Formula, Symmetry, System, Theory, Remark, Work function [eV]
ScYSb, No. 129, "(100) surface, 6.4 Å slab", MS-PBEl, -, 3.38
Ni2RhTe6, No. 162, "(11-20) surface, 6.7 Å slab", DFT (PBEsol), -, 5.03
Ga4PdLa, No. 63, "(110) surface, 4.2 Å slab", DFT (PBEsol), -, 3.72
YIr4Ga6, -, "(001) film, about 9 Å thick (on the ordered crystal's own axes), with Al for the outermost Ga", hybrid DFT (HSE06), -, 4.41
ZrScSe, No. 129, "(101) surface, 10.4 Å slab", DFT (PBEsol), -, 3.47
Au2K2Cs, No. 36, "(100) surface, 7.7 Å slab", DFT (r2SCAN), -, 1.92
Ru2LaB2, No. 70, "(010) surface, 4.5 Å slab", hybrid DFT (HSE06), -, 3.50
IrSbP, No. 14, "(001) surface, 5.8 Å slab", hybrid DFT (HSE06), -, 4.71
CoIrMo2, No. 123, "(110) surface, 5.7 Å slab", HISS, -, 4.49
TiNbVIr, F-43m, "(110) surface, 8.7 Å film", SOGGA, -, 4.45
TiCo6Al5, Cmmm, "(010) surface, 6.0 Å film", DFT (LDA), -, 4.96
CuCo4Sc5, No. 123, "(110) surface, 6.5 Å slab", DFT (r2SCAN), -, 3.86
MgNi2In4, R-3m, "(10-11) surface, 11.1 Å film", SG4, -, 3.80
Au5Cu2, C2/c, "(110) surface, 8.9 Å film", DFT (r2SCAN), -, 4.98
ZnNi4O5, No. 71, "(001) surface, 21.9 Å slab", vdW-DF, not the ground state, 4.64
IrRu2O6, -, "thin (0001)-oriented layer, thickness ≈ 8 Å, indexed as {111} in the underlying cubic cell, Se substituted for the outermost O", PBEsol+SOC, -, 5.16
Pd4IrMg5, No. 123, "(101) surface, 9.3 Å slab", DFT (r2SCAN), -, 3.83
Co3CuAl4, P2/m, "(110) surface, 6.9 Å film", hybrid DFT (HSE06), -, 4.56
V3Si2, No. 127, "(100) surface, 9.5 Å slab", MS1, -, 4.42
Ga2CuPtCa, No. 129, "(100) surface, 8.5 Å slab", hybrid DFT (HSE06), -, 3.92
InPt2Ti2, -, "thin (100)-oriented layer, ~7 Å thick, indexed on the ordered crystal's axes, outermost Pt replaced by Pd", DFT (PBEsol), -, 4.05
Sc4AsTe3, No. 139, "(100) surface, 14.2 Å slab", r2SCAN+SOC, -, 3.23
Ga2MoNb2, No. 127, "(100) surface, 10.1 Å slab", DFT (r2SCAN), -, 4.28
AgAuLaGe2, No. 119, "(100) surface, 8.7 Å slab", hybrid DFT (HSE06), -, 3.70